First-principles data

Task: estimate the r²SCAN with HSE06 band edges result for the Cu(i) defect in orthorhombic Nb2O14S3 [Pna21, no. 33] (in the growth that favours it most) (remark: further charges may be stable).
Answer: energy of defect formation with the Fermi level at the gap centre -0.08 eV

Q: What does r²SCAN+rVV10 with HSE06 band edges give for Se on Br's site in Nb3SBr7 [P3m1] (site 3d at 0.83 0.17 0.73, in the growth that favours it most)?
A: The energy of defect formation with the Fermi level at the gap centre is 0.50 eV.

Q: What does r²SCAN with HSE06 band edges give for interstitial O in wolframite-type MgMoO4 [P2/c] (in the growth that favours it most)?
A: The energy of defect formation with the Fermi level at the gap centre is 3.29 eV.

Task: estimate the r²SCAN with HSE06 band edges result for Be on Ti's site in anatase TiO2 [I41/amd] (in the growth that favours it most) (remark: further charges may be stable).
Answer: energy of defect formation with the Fermi level at the gap centre 3.13 eV

Q: What does r²SCAN with HSE06 band edges give for interstitial O in Bi6HfO8(PO4)2 [C2] (in the growth that favours it most)?
A: The energy of defect formation with the Fermi level at the gap centre is 1.82 eV.

Task: estimate the r²SCAN with HSE06 band edges result for the V(Ca) defect in orthorhombic perovskite calcium hafnium sulfide (in the growth that favours it most) (remark: further charges may be stable).
Answer: energy of defect formation with the Fermi level at the gap centre 1.06 eV

Task: estimate the r²SCAN+rVV10 with HSE06 band edges result for a dysprosium atom occupying a germanium lattice site in layered monoclinic germanium(IV) selenide (site 4e at 0.17 0.15 0.28, in the growth that favours it most).
Answer: energy of defect formation with the Fermi level at the gap centre 1.81 eV

Task: estimate the r²SCAN with HSE06 band edges result for the Mg(Ga) defect in tetragonal Ga2MgSiAs4 [I-42m, no. 121] (in the growth that favours it most).
Answer: energy of defect formation with the Fermi level at the gap centre 0.25 eV